Calculated properties

MgCd₂WO₆ in R3 was studied in an optimally tuned hybrid with spin-orbit coupling, where its calculated band gap equals 4.86 eV.

Within G0W0 with spin-orbit coupling, K₂PdTe₂ in Immm is found to have a calculated band gap of 1.31 eV.

Within hybrid DFT (HSE06), Nb₆O₁₂I₇ in C2/m is found to have a calculated band gap of 1.72 eV.

Within DFT (r2SCAN), Cs₃YF₆ in I4/mmm is found to have a calculated band gap of 6.09 eV.

Within an optimally tuned hybrid with spin-orbit coupling, HfSnO₄ in P2/c is found to have a calculated band gap of 5.96 eV.

Within hybrid DFT (HSE06), Rb₂WNF₅ in Cm is found to have a calculated band gap of 4.78 eV.

Within r2SCAN+rVV10, Cs₂Pt₃S₄ in Fmmm is found to have a calculated band gap of 1.78 eV.

Within DFT (r2SCAN), Ra2PbO4 in Pnma is found to have a calculated band gap of 2.09 eV.

Within DFT (r2SCAN), LaCuP₂ in I4/mmm is found to have a calculated band gap of 0.00 eV.

Within r2SCAN+rVV10, BiScV₂O₈ in I4̄m2 is found to have a calculated band gap of 2.44 eV.

Within r2SCANh, BaAl4S7 in Pmn21 is found to have a calculated band gap of 4.21 eV.

Within DFT (r2SCAN), TiNi2Rh in P4/mmm is found to have a calculated band gap of 0.00 eV.